PtAg₂Zn₅ (I4/mmm, No. 139) by DFT-r2SCAN → Pt 5d electron count per atom (filled states) 9.4, normalized first moment of the occupied Pt 5d projected density of states about E_F -3.73 eV, Ag 4d electron count per atom (filled states) 9.9, normalized first moment of the occupied Ag 4d projected density of states about E_F -5.45 eV, Zn 3d electron count per atom (filled states) 10, normalized first moment of the occupied Zn 3d projected density of states about E_F -7.86 eV
LaMn₆As₄ (P6̄m2, No. 187) by DFT-r2SCAN → incompressibility 72 GPa
IrBr₃ (P3̄1m, No. 162) by r2SCAN+rVV10 → electron effective mass m_n* (density of states) 3.5 mₑ, N_c at 300 K 1.6e+20 cm⁻³, energy of the next conduction band above the lowest one 0.00 eV, hole mass 1.7 mₑ, hole DOS effective mass 3.8 mₑ, effective density of states for holes at T = 300 K 1.9e+20 cm⁻³
AgP₃Se₆ (C2, No. 5) by r2SCAN+rVV10 → Ag 4d electron count per atom (filled states) 9.9, band center ε_4d − E_VBM of occupied Ag states -3.49 eV, P 3p electron count per atom (filled states) 3.0, Se 4p electron count per atom (filled states) 4.3, band center ε_4p − E_VBM of occupied Se states -3.24 eV